Simulation summary

crystal	symmetry	system	method	remark	result	expt.
Hg4Se3S	I-42m	-	r2SCAN+rVV10	-	density 7.91 g/cm³; energy above competing phases 31 meV/atom; cohesive energy 1.99 eV/atom; states at Fermi level 0.01 per eV per atom	-
Co$_{3}$MnVSi (01$\bar{1}$5)	No. 160	-	r2SCAN meta-GGA	-	surface energy 2.34 J/m2	-
Ca$_{2}$LiSi$_{3}$ (111)	No. 69	-	r2SCAN meta-GGA	on (111), N next to Ca and Li, H to Ca and Si	barrier to splitting adsorbed NH3 in r2SCAN 0.58 eV; transition-state energy for splitting NH3 in r2SCAN -0.32 eV	-
Al$_{2}$Cu$_{2}$Ru	No. 139	-	r2SCAN meta-GGA	-	density 7.36 g/cm³; energy above competing phases -4 meV/atom; cohesive energy 4.74 eV/atom; states at Fermi level 0.26 per eV per atom	-
ordered Sr$_{0.75}$Ca$_{0.25}$O	No. 221	-	r2SCAN meta-GGA	-	shear modulus 64 GPa; Young's modulus 157 GPa	-
TaHf$_{5}$C$_{4}$	No. 12	-	r2SCAN meta-GGA	-	shear modulus 73 GPa; Young's modulus 195 GPa	-
Y$_{5}$Ge$_{4}$Se$_{14}$	No. 1	-	r2SCAN+rVV10	-	magnetic moment 0.00 μB/atom	-
MgCs$_{2}$Te$_{2}$	No. 115	-	r2SCAN+rVV10	-	density 4.45 g/cm³; energy above competing phases 144 meV/atom; cohesive energy 2.82 eV/atom	-
hafnium monocarbide	No. 194	-	r2SCAN meta-GGA	-	formation energy -0.96 eV/atom	HfC (Fm-3m): formation enthalpy -226 kJ/mol, or -1.17 eV/atom (298 K)
Nb4O5N3	Pmm2	-	r2SCAN meta-GGA	-	shear modulus 56 GPa; Young's modulus 152 GPa	-
CoFe$_{2}$ (11$\bar{2}$1)	No. 164	-	r2SCAN meta-GGA	-	surface energy 2.89 J/m2	-
Ru3OsP4	Pm	(011) surface	RPBE	-	adsorption energy of H by RPBE -0.28 eV	-